Task: estimate the hybrid DFT (HSE06) result for the P_O defect (next to 3 Al and 1 Mg) in Al3GaMg2O8 (R3m) (1 in 32).
Answer: calculated HOMO-LUMO energy gap ΔEHL 0.701 eV, total spin magnetic moment of the cell 1 Bohr magnetons and largest atomic spin magnetic moment 0.331 Bohr magnetons

Task: estimate the HISS result for Sr2PrSbO6 (P21/c).
Answer: calculated HOMO-LUMO energy gap ΔEHL 4.713 eV and largest atomic spin magnetic moment 1.888 Bohr magnetons

Task: estimate the ωB97X result for the Nb_W defect in WK2O3S (P-1) (1 in 4).
Answer: calculated HOMO-LUMO energy gap ΔEHL 7.550 eV, total spin magnetic moment of the cell 1 Bohr magnetons and largest atomic spin magnetic moment 0.392 Bohr magnetons

Task: estimate the SCAN+rVV10 result for the P_Si defect (site 3 of 8) in ordered Ge0.125Si0.875 (P-4m2) (7.14% P).
Answer: calculated HOMO-LUMO energy gap ΔEHL 0.000 eV

Task: estimate the BEEF-vdW result for the Te_Sb defect in Ga4InAs4Sb (Imm2) (1 in 5).
Answer: calculated HOMO-LUMO energy gap ΔEHL 0.000 eV

Q: What does hybrid DFT (HSE06) give for the As_Sn defect in SnGe5 (Cm) (1 in 6)?
A: The calculated HOMO-LUMO energy gap ΔEHL is 0.000 eV.

Task: estimate the PBEsol+D3(BJ) result for the In_i^{×} defect in In5NP2As2 (Cm) (30-atom cell).
Answer: calculated HOMO-LUMO energy gap ΔEHL 0.000 eV

Task: estimate the hybrid DFT (HSE06) result for the Cr_Ge defect in Ge2As2Te5 (P-3m1) (1 in 8).
Answer: calculated HOMO-LUMO energy gap ΔEHL 0.101 eV, total spin magnetic moment of the cell 4 Bohr magnetons and largest atomic spin magnetic moment 3.693 Bohr magnetons

Q: What does DFT (r2SCAN) give for the P_Se defect (site 2 of 5) in ordered HfS0.75Se1.25 (Pm) (1 in 10)?
A: The calculated HOMO-LUMO energy gap ΔEHL is 0.000 eV.

Task: estimate the DFT-PBEsol result for Pb substituting for Sn in Ag2ZnSnS2Te2 (Fmm2) (1 in 4).
Answer: calculated HOMO-LUMO energy gap ΔEHL 0.000 eV

Task: estimate the DFT-PBEsol result for the Ti_Sc defect in IrZrScMg (F-43m) (25% Ti).
Answer: calculated HOMO-LUMO energy gap ΔEHL 0.000 eV

Q: What does hybrid DFT (HSE06) give for Sn6S2SeTe3 (C2/m)?
A: The calculated HOMO-LUMO energy gap ΔEHL is 0.000 eV.

Task: estimate the hybrid DFT (HSE06) result for the V_H^{×} defect in H4CoO2Br2 (C2/m) (27-atom cell).
Answer: calculated HOMO-LUMO energy gap ΔEHL 2.082 eV and total spin magnetic moment of the cell 10 Bohr magnetons

Q: What does optB88-vdW give for Pb substituting for Cu in CuInSSe (I212121) (1 in 8)?
A: The calculated HOMO-LUMO energy gap ΔEHL is 0.000 eV.

Task: estimate the hybrid DFT (HSE06) result for Zr substituting for Cd in Cu2CdSnTe4 (I-42m) (1 in 4).
Answer: calculated HOMO-LUMO energy gap ΔEHL 0.000 eV

Q: What does LC-ωPBE give for the Ga_Be defect in BeSrF4 (P21/c) (1 in 8)?
A: The calculated HOMO-LUMO energy gap ΔEHL is 8.143 eV, the total spin magnetic moment of the cell is 1 Bohr magnetons and the largest atomic spin magnetic moment is 0.173 Bohr magnetons.

Task: estimate the DFT (LDA) result for SnTiS2Se2 (P3m1).
Answer: calculated HOMO-LUMO energy gap ΔEHL 0.000 eV

Q: What does DFT (r2SCAN) give for the V_B^{×} defect (site 3 of 4) in B3P2As (Pmm2) (24-atom cell)?
A: The calculated HOMO-LUMO energy gap ΔEHL is 0.000 eV.

Q: What does hybrid DFT (HSE06) give for Ti substituting for Nb in Nb4Co5Sb5 (I-4) (1 in 8)?
A: The calculated HOMO-LUMO energy gap ΔEHL is 0.000 eV.

Task: estimate the DFT-PBEsol result for the Te_Cd^{×} defect (site 3 of 4) in Zn2Cd2Se3Te (Pm) (32-atom cell).
Answer: calculated HOMO-LUMO energy gap ΔEHL 0.000 eV

Task: estimate the hybrid DFT (HSE06) result for the Sb_In^{×} defect (site 1 of 6) in In6P2AsSb3 (Pm) (24-atom cell).
Answer: calculated HOMO-LUMO energy gap ΔEHL 0.000 eV

Task: estimate the hybrid DFT (HSE06) result for the Co_Ti defect in Ruddlesden-Popper TiSr2O4 (1 in 5).
Answer: calculated HOMO-LUMO energy gap ΔEHL 2.317 eV, total spin magnetic moment of the cell 1 Bohr magnetons and largest atomic spin magnetic moment 1.017 Bohr magnetons

Q: What does GW (G₀W₀@r2SCAN) give for the Ni_Mg defect in alpha-Mg2C3 (12.5% Ni)?
A: The calculated HOMO-LUMO energy gap ΔEHL is 1.457 eV.

Q: What does hybrid DFT (HSE06) give for a neutral Hg vacancy in Hg4SSeTe2 (I-42m) (32-atom cell)?
A: The calculated HOMO-LUMO energy gap ΔEHL is 0.000 eV.